Calculated properties

Q: What does TASK give for a V_O defect in the vicinity of the interface between Al<sub>2</sub>O<sub>3</sub> and the In-terminated (001) surface of InP (0.1 Å into the amorphous Al2O3 from interface 1, the upper cation-terminated (001) face of InP against Al2O3, at a site bonded to 1 Al + 2 In) (remark: one site in one model; includes a wider rearrangement of the stack; a charge may be bound only by the small cell; the same calculation in HSE06 missed its lab check)?
A: The thermodynamic charge-state transition energy (0/-1) from the valence band top of InP is 1.62 eV.

Q: What does HISS give for the near-interface indium dangling bond (backed by two phosphorus atoms and one oxygen atom) in a stack of HfO<sub>2</sub> on indium-terminated InP(001) (1.0 Å deep in InP, measured from interface 2, its cation-terminated (001) bottom face adjoining HfO<sub>2</sub>) (remark: one site in one model; one charge is only metastable; the carrier is trapped on other atoms nearby; the same calculation in HSE06 failed its lab check on Si and SiC)?
A: The thermodynamic charge-state transition energy (+1/0) from the valence band top of InP is 2.19 eV, the thermodynamic charge-state transition energy (+1/-1) from the valence band top of InP is 2.03 eV and the thermodynamic charge-state transition energy (0/-1) from the valence band top of InP is 1.87 eV.